1. Hf₂TaW₃ (202̄3) surface (#194): DFT-r2SCAN surface energy σ 3.1 J/m^2
2. Br₂Cl₂Cs₂Mg (#139): DFT-r2SCAN modulus of rigidity (G) 8 GPa, Young's modulus (Y) 21 GPa
3. Cl₈F₄H₁₂N₃RbSn₄ (011) surface (#1): DFT-r2SCAN surface energy σ 0.1 J/m^2
4. BiO₆Sc₃ (#206): DFT-r2SCAN calculated density 5.57 g/cm^3, energy above the convex hull of competing phases 91 meV per atom, cohesive energy 6.26 eV/atom
5. AlCo₂Fe (111) surface (#225): DFT-r2SCAN surface energy σ 2.9 J/m^2
6. BaCuSi (110) surface (#198): r2SCAN+rVV10 surface energy σ 0.9 J/m^2
7. Cs₃KS₈W₂ (#15): HSE06+D3 formation enthalpy -1.0 eV/atom
8. CoGaO₃ (#12): DFT-r2SCAN formation enthalpy -1.6 eV/atom
9. TiO2 (Cmce): DFT-HSE06 calculated Eg^dir 3.93 eV; vs measured: TiO2 (anatase, I41/amd): smallest direct gap 3.5 eV
10. Hf2In2N (P-6m2): DFT-r2SCAN formation enthalpy -0.9 eV/atom
11. GeNb2O7 (C2): DFT-r2SCAN formation enthalpy -2.5 eV/atom
12. AlFeIr₃Li (112̄0) surface (#174): DFT-r2SCAN surface energy σ 1.9 J/m^2
13. Al₂CoGaO₆ (#13): DFT-r2SCAN net magnetization 0.0 μ_B/atom
14. As₄Ba₁₁Se₅ (#5), neutral Se vacancy defect: DFT-r2SCAN change in net spin moment caused by a single vacancy 0.00 μB
15. Hf₂Sb (#139): DFT-r2SCAN calculated density 12.10 g/cm^3, energy above the convex hull of competing phases 24 meV per atom, cohesive energy 5.59 eV/atom, D(EF) 0.59 per eV per atom
16. AlBr₄In (#52): DFT-r2SCAN average volume per atom 35 Å^3/atom
17. Al₃Sc₂W (112̄0) surface (#166): DFT-r2SCAN surface energy σ 1.8 J/m^2
18. BCo (#141): DFT-r2SCAN calculated density 7.55 g/cm^3, energy above the convex hull of competing phases 36 meV per atom, cohesive energy 5.71 eV/atom, D(EF) 0.38 per eV per atom; vs measured: BCo (orthorhombic, Pnma): density 7.25 g/cm³
19. Hf2CuZnGe2 (P42/mmc): DFT-r2SCAN incompressibility 136 GPa
20. Au₂Cd (001) surface (#63): RPBE O adsorption energy (RPBE) 2.21 eV, OOH adsorption energy (RPBE) 4.30 eV, O adsorption energy minus OOH adsorption energy (RPBE) -2.09 eV
21. Sc3InO6 (Ia-3), (111) surface, slab: large: the study of adsorption in HSE06 (starting from r2SCAN's structures) adsorption energy E_ads of O at the HSE06 level 2.95 eV
22. Mg₂O₁₆PbSnTeZn₇ (#20): DFT-r2SCAN modulus of rigidity (G) 62 GPa, Young's modulus (Y) 163 GPa
23. Al₂Mo₃O₁₂ (#167): DFT-r2SCAN hole self-trapping energy 0.44 eV, separation between the STH level and the top of the valence band 1.30 eV
24. AsGe (#12): DFT-r2SCAN modulus of rigidity (G) 17 GPa, Young's modulus (Y) 41 GPa
25. Li8Hf16N21 (C2/m): DFT-r2SCAN net magnetization 0.0 μ_B/atom
26. Cs₂Li₇Sb₃ (#160): r2SCAN+rVV10 incompressibility 13 GPa
27. Zn2Mo3O8 (P63mc), (10-10) surface: r2SCAN+U surface energy σ 1.9 J/m^2
28. B₄Mo₄SnZn (#121): DFT-r2SCAN formation enthalpy -0.4 eV/atom
29. HgSn9Se18 (R3m): r2SCAN+rVV10 average volume per atom 29 Å^3/atom
30. Nb₃O₄Ti (#223): DFT-r2SCAN modulus of rigidity (G) 150 GPa, Young's modulus (Y) 376 GPa
31. Al₃As₄RbSn (#156): r2SCAN+rVV10, with faces that a learned potential relaxed and DFT didn't E_f (5 nm NP, from slabs relaxed by MLIP, not DFT) -0.371 eV/atom
32. RhSm₄Sn₄ (#12): DFT-r2SCAN modulus of rigidity (G) 37 GPa, Young's modulus (Y) 96 GPa